Simulation summary

DFT-r2SCAN predicts that Pt8Hg (P-3m1) has an elastic shear modulus of 51.8 GPa and a Young's modulus of elasticity of 145 GPa. DFT-r2SCAN gives Ca8Au3Si12 (Amm2) an elastic shear modulus of 48 GPa and a Young's modulus of elasticity of 117 GPa. r2SCAN+rVV10 gives orthorhombic Sc$_{2}$Ge$_{3}$Cl (Cmcm, #63) an elastic shear modulus of 56 GPa and a Young's modulus of elasticity of 137 GPa. DFT-r2SCAN gives hexagonal Zr$_{8}$B$_{5}$AsN$_{4}$ (P6$_{3}$/mmc, #194) an elastic shear modulus of 148 GPa and a Young's modulus of elasticity of 363 GPa. DFT-PBEsol predicts that rhombohedral Ti$_{3}$Au$_{2}$C$_{2}$ (R$\bar{3}$m, #166) has an elastic shear modulus of 85 GPa and a Young's modulus of elasticity of 222 GPa. r2SCAN+rVV10 gives Sc3TaC3 (P21/m) an elastic shear modulus of 115 GPa and a Young's modulus of elasticity of 276 GPa. DFT-r2SCAN predicts that LiCaZnSiC6 (P-3m1) has an elastic shear modulus of 83 GPa and a Young's modulus of elasticity of 201 GPa. DFT-r2SCAN predicts that BaTi8NbGa26AlO5 (I4mm) has an elastic shear modulus of 85 GPa and a Young's modulus of elasticity of 207 GPa. DFT-r2SCAN predicts that trigonal CaAs$_{2}$O$_{6}$ (P$\bar{3}$1m, #162) has an elastic shear modulus of 73 GPa and a Young's modulus of elasticity of 185 GPa. r2SCAN+rVV10 predicts that monoclinic Bi$_{2}$In$_{4}$S$_{9}$ (P2$_{1}$/m, #11) has an elastic shear modulus of 22 GPa and a Young's modulus of elasticity of 55 GPa. r2SCAN+rVV10 predicts that Cd14SnTe16 (Cm) has an elastic shear modulus of 13 GPa and a Young's modulus of elasticity of 35 GPa. DFT-r2SCAN gives Co3NiCu8 (P3m1) an elastic shear modulus of 67 GPa and a Young's modulus of elasticity of 179 GPa.